Simulation summary

1. gaseous VO2(OH), name: hydroxodioxovanadium: binary-encounter-Bethe (BEB) theory on G0W0 levels//ωB97X-D3(BJ) (remark: not checked against measurements) electron-impact ionization rate constant (Maxwellian EEDF, T$_e$ = 2 eV) 9.7e-17 m³/s, electron-impact ionization rate constant (Maxwellian EEDF, T$_e$ = 3 eV) 1.1e-15 m³/s, electron-impact ionization rate constant (Maxwellian EEDF, T$_e$ = 5 eV) 8.3e-15 m³/s, electron-impact ionization rate constant (Maxwellian EEDF, T$_e$ = 10 eV) 4.9e-14 m³/s
2. gaseous LaCp2(SiH3), name: bis(cyclopentadienyl)(silyl)lanthanum: binary-encounter-Bethe (BEB) theory on Hartree-Fock orbitals with an ωB97M-V threshold (remark: not checked against measurements) electron-impact ionization rate constant (Maxwellian EEDF, T$_e$ = 2 eV) 2.3e-15 m³/s, electron-impact ionization rate constant (Maxwellian EEDF, T$_e$ = 3 eV) 1.3e-14 m³/s, electron-impact ionization rate constant (Maxwellian EEDF, T$_e$ = 5 eV) 6.2e-14 m³/s, electron-impact ionization rate constant (Maxwellian EEDF, T$_e$ = 10 eV) 2.6e-13 m³/s
3. gaseous SiMe3(nBu), name: butyltrimethylsilane: binary-encounter-Bethe (BEB) theory on G0W0 levels//ωB97X-D3(BJ) (remark: not checked against measurements) electron-impact ionization rate constant (Maxwellian EEDF, T$_e$ = 2 eV) 4.6e-16 m³/s, electron-impact ionization rate constant (Maxwellian EEDF, T$_e$ = 3 eV) 4.4e-15 m³/s, electron-impact ionization rate constant (Maxwellian EEDF, T$_e$ = 5 eV) 3.2e-14 m³/s, electron-impact ionization rate constant (Maxwellian EEDF, T$_e$ = 10 eV) 1.7e-13 m³/s
4. gaseous CrO2Et2, name: diethyldioxochromium: binary-encounter-Bethe (BEB) theory on G0W0 levels//ωB97X-D3(BJ) (remark: not checked against measurements) electron-impact ionization rate constant (Maxwellian EEDF, T$_e$ = 2 eV) 2.9e-16 m³/s, electron-impact ionization rate constant (Maxwellian EEDF, T$_e$ = 3 eV) 2.8e-15 m³/s, electron-impact ionization rate constant (Maxwellian EEDF, T$_e$ = 5 eV) 2.1e-14 m³/s, electron-impact ionization rate constant (Maxwellian EEDF, T$_e$ = 10 eV) 1.2e-13 m³/s
5. gaseous Ta(NtBu)(NMe2)3, name: (tert-butylimido)tris(dimethylamido)tantalum: binary-encounter-Bethe (BEB) theory on G0W0 levels//ωB97X-D3(BJ) (remark: not checked against measurements) electron-impact ionization rate constant (Maxwellian EEDF, T$_e$ = 2 eV) 1.9e-15 m³/s, electron-impact ionization rate constant (Maxwellian EEDF, T$_e$ = 3 eV) 1.3e-14 m³/s, electron-impact ionization rate constant (Maxwellian EEDF, T$_e$ = 5 eV) 7.1e-14 m³/s, electron-impact ionization rate constant (Maxwellian EEDF, T$_e$ = 10 eV) 3.4e-13 m³/s
6. gaseous Y(NH2)3, name: triamidoyttrium: binary-encounter-Bethe (BEB) theory on G0W0 levels//ωB97X-D3(BJ) (remark: not checked against measurements) electron-impact ionization rate constant (Maxwellian EEDF, T$_e$ = 2 eV) 7.6e-16 m³/s, electron-impact ionization rate constant (Maxwellian EEDF, T$_e$ = 3 eV) 4.9e-15 m³/s, electron-impact ionization rate constant (Maxwellian EEDF, T$_e$ = 5 eV) 2.6e-14 m³/s, electron-impact ionization rate constant (Maxwellian EEDF, T$_e$ = 10 eV) 1.1e-13 m³/s
7. gaseous Al(CH2tBu)Cl2, name: dichloro(neopentyl)aluminium: binary-encounter-Bethe (BEB) theory on G0W0 levels//ωB97X-D3(BJ) (remark: not checked against measurements) electron-impact ionization rate constant (Maxwellian EEDF, T$_e$ = 2 eV) 3.9e-16 m³/s, electron-impact ionization rate constant (Maxwellian EEDF, T$_e$ = 3 eV) 3.9e-15 m³/s, electron-impact ionization rate constant (Maxwellian EEDF, T$_e$ = 5 eV) 2.9e-14 m³/s, electron-impact ionization rate constant (Maxwellian EEDF, T$_e$ = 10 eV) 1.6e-13 m³/s
8. gaseous SeH(tBu), name: (tert-butyl)hydridoselenium: binary-encounter-Bethe (BEB) theory on G0W0 levels//ωB97X-D3(BJ) (remark: not checked against measurements) electron-impact ionization rate constant (Maxwellian EEDF, T$_e$ = 2 eV) 6e-16 m³/s, electron-impact ionization rate constant (Maxwellian EEDF, T$_e$ = 3 eV) 4.2e-15 m³/s, electron-impact ionization rate constant (Maxwellian EEDF, T$_e$ = 5 eV) 2.5e-14 m³/s, electron-impact ionization rate constant (Maxwellian EEDF, T$_e$ = 10 eV) 1.2e-13 m³/s
9. gaseous B2H6, name: diborane: binary-encounter-Bethe (BEB) theory on G0W0 levels//ωB97X-D3(BJ) (remark: not checked against measurements) electron-impact ionization rate constant (Maxwellian EEDF, T$_e$ = 2 eV) 6.2e-17 m³/s, electron-impact ionization rate constant (Maxwellian EEDF, T$_e$ = 3 eV) 7.7e-16 m³/s, electron-impact ionization rate constant (Maxwellian EEDF, T$_e$ = 5 eV) 6.6e-15 m³/s, electron-impact ionization rate constant (Maxwellian EEDF, T$_e$ = 10 eV) 4e-14 m³/s
10. gaseous MnBr(CO)2, name: bromodicarbonylmanganese: binary-encounter-Bethe (BEB) theory on G0W0 levels//ωB97X-D3(BJ) (remark: not checked against measurements) electron-impact ionization rate constant (Maxwellian EEDF, T$_e$ = 2 eV) 6.6e-16 m³/s, electron-impact ionization rate constant (Maxwellian EEDF, T$_e$ = 3 eV) 4.2e-15 m³/s, electron-impact ionization rate constant (Maxwellian EEDF, T$_e$ = 5 eV) 2.2e-14 m³/s, electron-impact ionization rate constant (Maxwellian EEDF, T$_e$ = 10 eV) 1e-13 m³/s
11. gaseous SiH3(NiPr2), name: (diisopropylamino)silane (DIPAS): binary-encounter-Bethe (BEB) theory on G0W0 levels//ωB97X-D3(BJ) (remark: not checked against measurements) electron-impact ionization rate constant (Maxwellian EEDF, T$_e$ = 2 eV) 5.5e-16 m³/s, electron-impact ionization rate constant (Maxwellian EEDF, T$_e$ = 3 eV) 4.5e-15 m³/s, electron-impact ionization rate constant (Maxwellian EEDF, T$_e$ = 5 eV) 3.1e-14 m³/s, electron-impact ionization rate constant (Maxwellian EEDF, T$_e$ = 10 eV) 1.7e-13 m³/s
12. gaseous RuOCl4, name: tetrachlorooxoruthenium: binary-encounter-Bethe (BEB) theory on G0W0 levels//ωB97X-D3(BJ) (remark: not checked against measurements) electron-impact ionization rate constant (Maxwellian EEDF, T$_e$ = 2 eV) 3.5e-16 m³/s, electron-impact ionization rate constant (Maxwellian EEDF, T$_e$ = 3 eV) 3.4e-15 m³/s, electron-impact ionization rate constant (Maxwellian EEDF, T$_e$ = 5 eV) 2.5e-14 m³/s, electron-impact ionization rate constant (Maxwellian EEDF, T$_e$ = 10 eV) 1.4e-13 m³/s
13. gaseous SiPh(OMe)2, name: dimethoxo(phenyl)silicon: binary-encounter-Bethe (BEB) theory on G0W0 levels//ωB97X-D3(BJ) (remark: not checked against measurements) electron-impact ionization rate constant (Maxwellian EEDF, T$_e$ = 2 eV) 1e-15 m³/s, electron-impact ionization rate constant (Maxwellian EEDF, T$_e$ = 3 eV) 6.7e-15 m³/s, electron-impact ionization rate constant (Maxwellian EEDF, T$_e$ = 5 eV) 3.9e-14 m³/s, electron-impact ionization rate constant (Maxwellian EEDF, T$_e$ = 10 eV) 1.9e-13 m³/s
14. gaseous Mo(CO)5, name: pentacarbonylmolybdenum: binary-encounter-Bethe (BEB) theory on G0W0 levels//ωB97X-D3(BJ) (remark: not checked against measurements) electron-impact ionization rate constant (Maxwellian EEDF, T$_e$ = 2 eV) 9.1e-16 m³/s, electron-impact ionization rate constant (Maxwellian EEDF, T$_e$ = 3 eV) 5.4e-15 m³/s, electron-impact ionization rate constant (Maxwellian EEDF, T$_e$ = 5 eV) 2.9e-14 m³/s, electron-impact ionization rate constant (Maxwellian EEDF, T$_e$ = 10 eV) 1.4e-13 m³/s
15. gaseous Zr(NMe2)3(OSiH3), name: tris(dimethylamido)(siloxo)zirconium: binary-encounter-Bethe (BEB) theory on Hartree-Fock orbitals with an ωB97M-V threshold (remark: not checked against measurements) electron-impact ionization rate constant (Maxwellian EEDF, T$_e$ = 2 eV) 1.2e-15 m³/s, electron-impact ionization rate constant (Maxwellian EEDF, T$_e$ = 3 eV) 7.6e-15 m³/s, electron-impact ionization rate constant (Maxwellian EEDF, T$_e$ = 5 eV) 4.4e-14 m³/s, electron-impact ionization rate constant (Maxwellian EEDF, T$_e$ = 10 eV) 2.2e-13 m³/s
16. gaseous ZnMe(hfac), name: (hexafluoroacetylacetonato)(methyl)zinc: binary-encounter-Bethe (BEB) theory on G0W0 levels//ωB97X-D3(BJ) (remark: not checked against measurements) electron-impact ionization rate constant (Maxwellian EEDF, T$_e$ = 2 eV) 2.3e-16 m³/s, electron-impact ionization rate constant (Maxwellian EEDF, T$_e$ = 3 eV) 2.3e-15 m³/s, electron-impact ionization rate constant (Maxwellian EEDF, T$_e$ = 5 eV) 1.8e-14 m³/s, electron-impact ionization rate constant (Maxwellian EEDF, T$_e$ = 10 eV) 1.1e-13 m³/s